crystal; space group; functional; result
YRu2P2; I4/mmm; r2SCAN meta-GGA; "ρ 7.54 g cm⁻³; E_compound − E_competing phases -26 meV atom⁻¹; cohesive energy 5.83 eV per atom; total density of states (TDOS) at E_F 0.38 per eV per atom"
LiCoC₄O₄; P4̄3m; r2SCAN+rVV10; "ρ 1.75 g cm⁻³; E_compound − E_competing phases 380 meV atom⁻¹; cohesive energy 5.72 eV per atom"